WTaSi$_4$ (#65), (100) face, thickness t = 9.2 Å | LDA | work function 4.51 eV
OsAgS$_3$ (#161) | GGA-PBE | lattice constant a 6.295 Å | lattice constant c 15.91 Å
rock-salt vanadium(IV) carbide (#225), neutral H$_{i}$, 32-site supercell | GGA-PBEsol | largest shift of a host atom 0.148 Å
wurtzite CuCl (P63mc), (11-20) surface, 5.6 Å film | PBE+D3(BJ) (remark: doubtful: it includes the strain energy of another functional's geometry) | surface energy 0.14 J/m2
FeCoNi (#156), (11$\bar{2}$0) face, thickness t = 6.1 Å | LDA | net magnetic moment 1.67 μB/atom
Cs$_2$P$_3$ (#69) | GGA-PBE | theoretical widest gap near the Fermi level 0.816 eV | theoretical gap between filled and empty levels 0.816 eV
NbTi$_3$O$_8$ (#12) | GGA-PBEsol | volume 10.7 Å³/atom
Ge$_3$Si$_{11}$ (#8) | HSE | theoretical widest gap near the Fermi level 1.012 eV | theoretical gap between filled and empty levels 1.012 eV